First-principles data

At the r2SCAN+rVV10 level, a monoclinic PtS6Ta2(20-1) slab [C2/m] (S-terminated, with 2 S beneath) shows an E_cleav of 24.4 meV/Å^2 and an isotropic part of the surface stress tensor (positive for tension) of 0.1 N/m.
According to r2SCAN+rVV10, a rhombohedral ClOY(0001) slab [R-3m] (Cl-terminated, with Y beneath) has an E_cleav of 13.5 meV/Å^2 and an isotropic part of the surface stress tensor (positive for tension) of 0.0 N/m.
According to r2SCAN+rVV10, the (001) surface of MgMoTeO6 [P21212] (ending in 2 O over Mo) has an E_cleav of 33.3 meV/Å^2 and an isotropic part of the surface stress tensor (positive for tension) of 0.1 N/m.
At the r2SCAN+rVV10 level, a monoclinic C9H4FeN2O4(10-2) slab [P2_1/c] (OH-terminated, with H beneath) shows an E_cleav of 28.8 meV/Å^2 and an isotropic part of the surface stress tensor (positive for tension) of 0.1 N/m.
At the r2SCAN+rVV10 level, the (0001) surface of MnPSe3 [R-3] (ending in 3 Se over P) shows an E_cleav of 17.9 meV/Å^2 and an isotropic part of the surface stress tensor (positive for tension) of 0.0 N/m.
At the r2SCAN+rVV10 level, the (010) surface of P [Pmna] (ending in P over P) shows an E_cleav of 20.8 meV/Å^2 and an isotropic part of the surface stress tensor (positive for tension) of -0.3 N/m.
At the r2SCAN+rVV10 level, the (0001) surface plane of rhombohedral graphite (C) [R-3m] (C-terminated, with C beneath) shows an E_cleav of 26.0 meV/Å^2 and an isotropic part of the surface stress tensor (positive for tension) of 0.0 N/m.
According to r2SCAN+rVV10, a tetragonal ILaO(001) slab [P4/nmm] (I-terminated, with La beneath) has an E_cleav of 16.9 meV/Å^2 and an isotropic part of the surface stress tensor (positive for tension) of 0.1 N/m.